In experiments on Ni3S4 (Fd-3m), the formation enthalpy is -0.446 eV/atom (298 K). DFT (LDA) gives polydymite (Ni3S4) an enthalpy of formation of -0.60 eV per atom. DFT-PBE predicts that HfTa5N6 in P-6m2 has an enthalpy of formation of -1.14 eV per atom. DFT-PBEsol predicts that InBAsSb in Pmm2 has an enthalpy of formation of 0.30 eV per atom. PET-MAD-S 1.6+D3(BJ) (machine-learned potential) predicts that Na4SrSe2F2 in P4/mmm, #123 has an enthalpy of formation of -1.99 eV per atom. MACE-MPA-0+D3(BJ) (machine-learned potential) gives Y2InAl2N5 in R3m, #160 an enthalpy of formation of -1.07 eV per atom. SCAN predicts that GeSi9 in R3m, #160 (remark: doubtful: it includes the strain energy of another functional's geometry) has an enthalpy of formation of 0.01 eV per atom. Experimentally, TiAl (γ, P4/mmm) has a formation enthalpy of -75.32 kJ/mol (300 K). PET-OMat-S (machine-learned potential) gives TiAl in R-3m an enthalpy of formation of -0.21 eV per atom. PET-MAD-S 1.6 (machine-learned potential) predicts that InAl6P5As2 in Imm2, #44 has an enthalpy of formation of -0.65 eV per atom.